| crystal | space group | system | theory | remark | result |
|---|---|---|---|---|---|
| zinc-blende ZnSe | No. 216 | Se on the Zn site, spin state with total moment 0 μB for defect charge +2 and 1 μB for defect charge +1 | HSE06 hybrid DFT | the carrier changes its orbital on the way; such barriers missed their lab check, and real ones can be far lower | Marcus electron-capture barrier, q = +2 0.57 eV; classical hole trapping barrier from configuration-coordinate potential energy curves, defect charge +1 before capture 0.11 eV; activation barrier for capture of a hole at charge +1, Marcus model 0.11 eV |
| m-HfO2(010) sandwiched by Mo(110) electrodes | - | Mo atom (bonded to 1 N at 2.08 Å and 9 Mo at 2.60 to 3.19 Å; bonded to the added N; in the electrode's outer plane) at N on O's site (1.4 Å outside the electrode's outer plane) in a stack | LAK ΔSCF on r2SCAN geometries | atoms' shifts narrowly missed their lab check; one small model of the interface | EB(Mo 3d, with defect) − EB(Mo 3d, same atom without defect) -0.07 eV |
| amorphous multicomponent oxide with In, Ga and Zn cations in a mole ratio of 1:1:4 | - | Zn atom (bonded to 4 O; 4.00 Å from the defect) at interstitial H (charge -1; as H on metal; nearest metals Zn at 1.6 Å, Zn at 1.7 Å, In at 2.9 Å, In at 2.9 Å and Zn at 3.0 Å) | HSE06 on r2SCAN geometries | such values missed their lab check; a learned potential made the glass; usually not the lowest form at this charge | ⁶⁷Zn C_Q 43.9 MHz |
| Ga-Zn-O in the amorphous phase (Ga:Zn at. ratio 1:1) | - | O atom (of a hydroxyl; neighbours Ga at 1.87 Å (which has 4 O), Zn at 2.10 Å (4 O); H at 0.961 Å; 0.96 Å from the defect) at interstitial H (charge -1; as a hydroxyl; nearest metals Ga at 2.4 Å, Ga at 2.6 Å, Zn at 2.7 Å, Ga at 2.8 Å and Ga at 2.8 Å) | HSE06 ΔSCF on r2SCAN geometries | a learned potential made the glass; metals trap two of the electrons; without the cell's charged background, about 0.2 eV higher per unit of positive charge | O 1s BE shift vs. mean O BE of the defect-free film 1.43 eV |
| V_N carrying 2 extra H atoms near the Si3N4/Si(001) heterointerface | - | depth in a-Si3N4 = 2.1 Å, relative to interface 1 | HISS | one site in one model; not checked against measurements | total detachment energy of 2 H to free atoms at unchanged charge state 0 5.81 eV |
| β-Si3N4(0001) with 6.0 NH2 and 6.0 NH per nm², then modified (NH2 replaced by Br: 0.7 per nm²) | - | recoil ejection of Br from the surface, 6.064 eV Br recoil perpendicular to and away from the surface, site 0.28 Å below the outermost atom, 1 Br–Si surface bond, cell area 1.50 nm², 0 K, one run | r2SCAN molecular dynamics | - | potential energy change at 14.8 fs 0.67 eV; potential energy change at 28.3 fs 1.45 eV; potential energy change at 44.8 fs 2.14 eV; potential energy change at 61.3 fs 2.53 eV; potential energy change at 79.3 fs 2.82 eV |
| Ir dissolved interstitially in a-SiCN:H with 21% H | - | EF at midgap | DD-PBE0 on r2SCAN geometries | not checked against measurements; the glass is a bond-switching model; the guest binds to a flaw of the glass in some cells | thermodynamically stable charge state 1 e |
| Co | No. 225 | kink on the close-packed B-type step (triangular microfacet) on the (111) surface, calculated on vicinal (9 11 5) with 7.1 Å wide terraces and a kink–kink distance of 6.1 Å, no reconstruction | DFT (PBEsol) | the same calculation in r2SCAN+rVV10 missed its lab check | kink energy 257 meV; inverse linear density of thermal kinks estimated at 25 °C with no kink–kink interaction 2700 nm; inverse linear density of thermal kinks estimated at 200 °C with no kink–kink interaction 67 nm; inverse linear density of thermal kinks estimated at 400 °C with no kink–kink interaction 11 nm |
| Si(111), with one Cl on each top Si atom | - | F atom (bonded to Si of the surface; F-surface Si 1.60 Å) of reacted ClF3 (split into Cl (on Si), 2 × F (on Si) and Cl2FSi (with Cl2Si from the slab, with no bond to the surface)), coverage 0.87 per nm² | HSE06 ΔSCF on r2SCAN+rVV10 geometries | not checked against measurements; other products may be lower | F 1s CLS relative to gas-phase ClF3 (F bonded to Cl, averaged over 3 atoms) -2.26 eV |
| rock-salt MgO | - | defect pair of a Mg vacancy defect and Sc replacing Mg, lowest-energy structure on the migration pathway | HSE06 hybrid DFT | not checked against measurements | lowest eigenvalue of the elastic dipole tensor in charge state -1, with the Fermi level at the VBM (positive for lattice expansion) 4.9 eV; elastic dipole P_mid (intermediate eigenvalue, positive for outward expansion of the crystal), charge -1, EF = VBM 5.9 eV; largest principal value of the elastic dipole tensor in charge state -1 with the Fermi level at the VBM (positive for lattice expansion) 6.5 eV |
| (101) surface of α-cristobalite SiO2 with 4.9 Q³ silanols per nm² | - | reaction O-SnMe3* + H2O → O-SnMe2(OH)* + CH4 (co-reactant's ligand exchange; following O-H* + SnMe4 → O-SnMe3* + CH4; the grafted Sn is bonded to one O of the surface), A_cell = 1.63 nm² | transition-state theory on HSE06-D3(BJ)//r2SCAN+rVV10 with a ωB97M-V cluster correction | r2SCAN+rVV10 missed its lab check on barriers | log10(kf/s⁻¹) at 300 °C starting from the adsorbed pre-reaction complex -0.9; log10(kf/s⁻¹) at 400 °C starting from the adsorbed pre-reaction complex 1.2 |
| ZnO(10-10) (wurtzite), fluorinated, 11.9 F per square nanometre | - | surface O atom (bonded to 3 Zn, and to Zr of the adsorbate; 1.7 Å below the adsorbate-free surface's top heavy atom) beside reacted ZrCl4 (split into Cl3F2Zr (with F2 from the slab, on O and Zn) and Cl (on Zn)), adsorbed at an areal density of 0.75/nm² | HSE06 ΔSCF on r2SCAN+rVV10 geometries | its lab check passed, but had no case like this; the surface is metastable, as it has a lower form; other products may be lower | O 1s core ionization energy (relative to the vacuum level of the surface with no adsorbate, calibrated using one experimental peak) 537.60 eV; binding energy offset of the oxygen 1s photoemission peak from the substrate's own peak 0.35 eV |
| aminated monoclinic HfO2(001), with 3.8 bridging NH2 and 3.8 bridging OH per nm² | - | band of the O-H stretch of hydrogen-bonded OH bonded to two Hf (one mode per cell) at the reacting site after the step N-H* + SiMe3(NMe2) → N-SiMe3* + HNMe2, 1.1 nm² cell | r2SCAN+rVV10 | not checked against measurements; the product may have lower forms | IIR per cell (E ⊥ surface) 4.4 km/mol |
| transition state of the gas-phase reaction Al(CH3CH(CH3)O)(CH3)2 + Si(NH2)(OSiH3)3 → Al(CH3CH(CH3)O)(CH3)(NH2) + Si(CH3)(OSiH3)3 | - | singlet path; second reactant: a molecular model of an amino group on oxide; surface modeled: silicon oxynitride | ωB97X-D3(BJ) | - | bond-breaking Al···C distance 2.16 Å; Al–C Mayer BO (bond being broken) 0.47; bond-breaking Si···N distance 1.95 Å; Si–N Mayer BO (bond being broken) 0.81; d(Al–N) of the forming bond 1.89 Å; MBO of the forming Al–N bond 0.77 |
| gas-phase dissociation FeCpEt(CO)2⁺ → FeCp(CO)2 + C2H5⁺ | - | - | ωB97M-V//ωB97X-D3(BJ) | not checked against measurements | energy of dissociation at 0 K 2.50 eV |
| Cu | No. 225 | substitutional-interstitial Ir-C pair (Ir on the Cu site), periodic simulation cell of 108 sites | PBEsol on rescaled r2SCAN geometries | not checked against measurements; only an order of magnitude, with no vibrational entropy | log10 of the equilibrium association constant K = [XY]/([X][Y]) in dilute solution at 100 °C (pair and free-solute concentrations per host atom) 7.5; log10 of the equilibrium association constant K = [XY]/([X][Y]) in dilute solution at 400 °C (pair and free-solute concentrations per host atom) 4.5 |
| Co on Zr's site in free-standing monolayer 1T-ZrSe2 | - | - | HSE06 hybrid DFT | depends on the cell's size; a charge is only barely stable; such values missed their lab check | acceptor level (-/0) above Ev 0.45 eV; acceptor level (-/0) below Ec 0.75 eV; absolute (0/-1) transition level (vacuum level = 0) -5.73 eV |
| reaction Ir(MeCp)(cod)* → Ir(MeCp)* + cod* on Ir(111) precovered with 5.6 NH per nm² | - | 1.61 nm² cell, cod: 1,5-cyclooctadiene | harmonic transition-state theory on RPBE//rev-vdW-DF2 | the layer has a lower arrangement that the search missed; the search may have missed a lower arrangement of the layer; the path may rise further; only an estimate, as no saddle converged; may be too fast, as any rise to the separated fragments isn't counted; the reactant is unbound in this method, so this means little | log10(kf/s⁻¹) at 200 °C -12.6; log10(kf/s⁻¹) at 300 °C -8.0; log10(kf/s⁻¹) at 400 °C -4.7 |
| tetragonal (P42/nmc) ZrO2 with Al on 12.5% of the cation sites and compensating vacancies on 3.12% of the O sites | - | clamped to the polar phase's (111) plane at 0% biaxial strain, in its own lowest orientation, one quasi-random Zr28Al4O62 cell | r2SCAN meta-GGA | not checked against measurements; the tetragonal cell is distorted, and is tetragonal only on average | smallest of the three pseudocubic lattice parameters 5.060 Å; bpc (apc ≤ bpc ≤ cpc) 5.094 Å; maximum pseudocubic lattice parameter 5.203 Å |
| ZrC | No. 225 | Os dissolved, chemical potentials bounded by the elemental phases or spontaneous vacancy formation, competing compounds not considered | PBEsol on r2SCAN geometries | the same calculation in r2SCAN missed its lab check; this route is in doubt | Q (V_Zr mechanism, equilibrium, Zr-rich, from the most stable site) 10.63 eV; C-rich equilibrium activation enthalpy of diffusion via V_Zr, with its most stable site as the zero of energy 9.67 eV |
| the second intermediate in the aqueous cleavage of the Zr-O bond of Zr(OH)3-OZr(OH)3 (a cluster model of ZrO2) by H3PO4 | - | 1 further explicit water, etchant at 1 mol/L, a path on which the metal first binds the new group; at this point: with the bond whole and a new group other than water on the metal | ωB97M-V/SMD//B3LYP-D4 | - | bond order (Wiberg) of the Zr–O linkage to the departing fragment 0.36; IAO charge on the central Zr atom 1.78 e; IAO atomic charge on the departing O atom -0.81 e |
| Si-site Cu at the symmetric tilt grain boundary with (103) boundary plane and [010] tilt axis in C11b MoSi2 | - | optimal segregation site, A = 0.99 nm² per solute atom | r2SCAN meta-GGA | - | shortest Cu-Si distance from the solute 2.56 Å; shortest Cu-Mo distance from the solute 2.63 Å; Bader charge of the Cu solute -0.16 e; Voronoi volume VV of solute Cu 13.4 Å3 |
| β-phase Ga2O3(010) surface after hydroxylation, with areal densities of 5.8 nm⁻² for terminal OH and 5.8 nm⁻² for bridging OH | - | reaction O-H* + GaMe2Cl → O-GaMeCl* + CH4 (first ligand exchange), in-plane supercell area 1.37 nm² | transition-state theory on ωB97M-V//r2SCAN+rVV10 | r2SCAN+rVV10 missed its lab check on barriers; a lower path may exist | log10 of the number of barrier crossings per second per free site from the gas at 1 Torr, 300 °C 0.5; log10 of the number of barrier crossings per second per free site from the gas at 1 Torr, 400 °C 0.3; lg(k/s⁻¹), adsorbed state → TS, at 100 °C -6.0; lg(k/s⁻¹), adsorbed state → TS, at 200 °C -2.1; lg(k/s⁻¹), adsorbed state → TS, at 300 °C 0.5; lg(k/s⁻¹), adsorbed state → TS, at 400 °C 2.3 |
| hydroxylated monoclinic ZrO2(-111), with 4.5 bridging OH per nm² | - | F atom (bonded to Zr of the surface; accepting an H bond from O; one of 2 alike) of reacted ClF3 (split into ClF (on O) and 2 × F (on Zr)), coverage 0.75 per nm² | HSE06 ΔSCF on r2SCAN+rVV10 geometries | not checked against measurements; other products may be lower | F 1s CLS relative to gas-phase ClF3 (F bonded to Cl, averaged over 3 atoms) -4.58 eV |
| Ge-Ge scission by HF2⁻(aq) (Ge model cluster: Ge(GeH3)(OH)2-GeH3) | - | 6 extra explicit H2O, [etchant] = 1 M, associative pathway | B3LYP-D4/C-PCM | this method missed its lab check; ωB97M-V's barriers for Ge and SiGe are far above those from measured etch rates | free energy difference at 25 °C between the two points that fix the ωB97M-V barrier (upper minus lower) 127.5 kJ mol⁻¹ |
| RuF5 adsorbed on Al-terminated RuAl(100) precovered with 14.9 H per nm² | - | 1.07 nm² cell | rev-vdW-DF2 | the layer rearranges into a higher form than its reference, and a lower one may exist | q_ads (Bader) -2.93 e; ΔWF on adsorption 1.09 eV; highest harmonic wavenumber of the adsorbate 596 cm⁻¹ |
| Ru(0001) with no preadsorbed species | - | band of the antisymmetric deformation of CH3 bonded to Ru and Si (the lower in wavenumber of 2 such; 2 modes per cell) at the reacting site before the step SiMe3* → SiMe2* + Me* (earlier: SiMe3(NMe2) dissociates at its bond to NMe2), 1.0 nm² per periodic cell | r2SCAN+rVV10 | not checked against measurements | IIR per cell (E ⊥ surface) 0.7 km/mol |
| SiO2 on Si3N4 | - | Si atom (bonded to 1 O at 1.61 Å, 2 N at 1.67 to 1.81 Å and 1 Br at 2.19 Å; bonded to the added Br; 0.7 Å into the amorphous Si3N4 from the interface) at a Si dangling bond (backed by two N and one O) with added Br (charge 0; 0.2 Å into the amorphous SiO2 from the interface) in a stack | r2SCAN ΔSCF on HSE06 geometries | atoms' shifts narrowly missed their lab check; one small model of the interface; the frozen core made Si's shifts 12% too large in test molecules | EB(Si 2p, with defect) − EB(Si 2p, same atom without defect) 0.59 eV |
| amorphous multicomponent oxide with In, Ga and Zn cations in a mole ratio of 1:4:1 | - | 102 O atoms, undefected host, quenched structure no. 8 | HSE06 on r2SCAN geometries | such values missed their lab check; a learned potential made the glass | mean absolute C_Q(¹⁷O) (all sites) 4.68 MHz; average magnitude of C_Q(¹⁷O) for the 77 O atoms bonded to 3 metals 5.25 MHz; average magnitude of C_Q(¹⁷O) for the 25 O atoms bonded to 4 metals 2.90 MHz |
| amorphous SiO2 network averaging 1/6 OH group per Si atom (model stoichiometry Si36O75H6) | - | reaction Si-O + H2S → Si-SH + H-O of one molecule with one Si-O bond, single typical site: bond length 1.61 Å, Si under attack with 4 O neighbors, departing O with 2 Si neighbors and a bond angle of 150° | r2SCAN on r2SCAN+rVV10 geometries | not checked against measurements; the glass is a bond-switching model | energy of the pre-reaction complex relative to the gas-phase molecule and the bare glass -0.17 eV |
| the gas-phase oxidative addition Rh(Me-amd)(CO)2 + HF → RhH(Me-amd)F(CO)2 | - | Me-amd: N,N'-dimethylacetamidinate | transition-state theory with Eckart tunneling on ωB97M-V//ωB97X-D3(BJ) | this method missed its lab check on rates; may be far slower at low pressure | log10 P_rxn (per collision, T = 100 °C, high-pressure limit) -26.7; log10 P_rxn (per collision, T = 200 °C, high-pressure limit) -21.9; log10 P_rxn (per collision, T = 300 °C, high-pressure limit) -18.8; log10 P_rxn (per collision, T = 400 °C, high-pressure limit) -16.6 |
| F segregant at the Al-terminated Cu(111)/α-Al2O3(0001) coincidence interface | - | one solute per 0.72 nm² of interface, lattice-matched at 13:4 surface cells with a 13.9° twist, mismatch strain of -4.2% and -4.2% taken up by Al2O3 | RPBE | not checked against measurements; an idealized interface, with no sites tried inside the Al2O3; the cell's two interfaces act on each other across the thin layer | E_seg at the most favorable segregation site, relative to a substitutional site in bulk Cu (negative if bound) -2.46 eV |